Within PBE, Al$_{3}$As$_{4}$Bi$_{2}$Ga$_{3}$ (Cm, #8) is found to have an average nearest-neighbor distance at the 4-coordinate Bi site of 2.738 Å. Within PBE, Al$_{3}$BiO$_{6}$ (Cm, #8) is found to have an average nearest-neighbor distance at the 4-coordinate Bi site of 2.278 Å. CoAgBi4 (P21/c) was studied in PBE, where its average nearest-neighbor distance at the 4-coordinate Bi site equals 2.907 Å. AlBiInP (Pm, #6) was studied in LDA, where its average nearest-neighbor distance at the 4-coordinate Bi site equals 2.742 Å. AsBi$_{2}$In$_{5}$P$_{2}$ (Cm, #8) was studied in r2SCAN, where its average nearest-neighbor distance at the 4-coordinate Bi site equals 2.873 Å. AlAsBi$_{3}$Ga$_{2}$In (Cm, #8) was studied in PBEsol, where its average nearest-neighbor distance at the 4-coordinate Bi site equals 2.767 Å. In4P2BiSb (Cm) was studied in r2SCAN, where its average nearest-neighbor distance at the 4-coordinate Bi site equals 2.846 Å.